Calculated properties

[transition-state theory on rev-vdW-DF2//r²SCAN+rVV10] amorphous SiO₂ surface bearing 4.1 OH groups per nm², reaction C11H19O2* + H* → Hthd at a full inhibitor layer of 2,2,6,6-tetramethyl-3,5-heptanedione (enol) (bound by Hthd + OH* → C11H19O2* + H2O; 1.4 per nm²), lateral cell area: 1.45 nm² (remark: r2SCAN+rVV10 missed its lab check on layers' densities and losses; one patch of a glass that a learned potential made; the reference surface relaxed to a lower form; the slab has a lower form): Arrhenius parameter Ea for the forward rate constant at 250 °C = 2.18 eV, log10 of the forward rate constant in s⁻¹ at 250 °C = -7.8, base-10 logarithm of the reverse rate coefficient in s⁻¹ at 250 °C = 10.4, Arrhenius desorption energy E_des of the gaseous product, T = 250 °C = 0.93 eV, log10 k_des (k_des in s⁻¹) for the gaseous product at 250 °C = 8.5
[transition-state theory on r²SCAN+rVV10] amorphous HfO₂ surface bearing 6.7 OH groups per nm², reaction CH3O3S* + H* → MeSO3H at a full inhibitor layer of methanesulfonic acid (bound by MeSO3H + OH* → CH3SO3* + H2O; 4.2 per nm²), lateral cell area: 1.19 nm² (remark: this method missed its lab check on layers' densities and losses; a higher saddle may lie on the way; one patch of a glass that a learned potential made): Arrhenius parameter Ea for the forward rate constant at 250 °C = 1.34 eV, log10 of the forward-reaction A-factor (in 1/s) at 250 °C = 14.0, log10 of the forward rate constant in s⁻¹ at 250 °C = 1.1
[transition-state theory on r²SCAN+rVV10] amorphous Al₂O₃ surface bearing 7.2 OH groups per nm², reaction C2F3O2* + H* → CF3COOH at a full inhibitor layer of CF3COOH (bound by CF3COOH + OH* → C2O2F3* + H2O; 3.6 per nm²), lateral cell area: 1.11 nm² (remark: this method missed its lab check on layers' densities and losses; one patch of a glass that a learned potential made; the slab has a lower form): Arrhenius parameter Ea for the forward rate constant at 250 °C = 0.78 eV, log10 of the forward-reaction A-factor (in 1/s) at 250 °C = 13.2, log10 of the forward rate constant in s⁻¹ at 250 °C = 5.7, base-10 logarithm of the reverse rate coefficient in s⁻¹ at 250 °C = 12.5, Arrhenius desorption energy E_des of the gaseous product, T = 250 °C = 0.84 eV, lg(A/s⁻¹), desorption of the gaseous product, T = 250 °C = 17.5
[transition-state theory on optB88-vdW//r²SCAN+rVV10] clean (110) facet of W, reaction CH3O3S* → CH3O2S* + O* at a full inhibitor layer of methanesulfonic acid (bound by MeSO3H → CH3SO3* + ½ H2; 6.1 per nm²), lateral cell area: 1.48 nm² (remark: r2SCAN+rVV10 missed its lab check on layers' densities and losses): Arrhenius parameter Ea for the forward rate constant at 250 °C = 1.11 eV, log10 of the forward rate constant in s⁻¹ at 250 °C = 3.0